DFT results

crystal & symmetry & method & result \\
\hline
RbReO$_2$Cl$_4$ & P1 & r2SCAN+rVV10 & density 3.96 g/cm^3; formation energy ΔE$_{cp}$ relative to the most competing phases 7 meV/atom; E$_{coh}$ 3.93 eV atom⁻¹ \\
Pt$_2$GaAl$_2$ & P-3m1 & r2SCAN & r2SCAN resistivity of a square wire of width 8 nm at 300 K 20.2 μΩ-cm \\
Sc2ZrO5 & P-1 & r2SCAN, of the electrons alone, at long wavelengths & optical refractive index 2.132; birefringence δ 0.069 \\
Li2ZrF6 & P-31m & r2SCAN & high-frequency relative permittivity 2.28 \\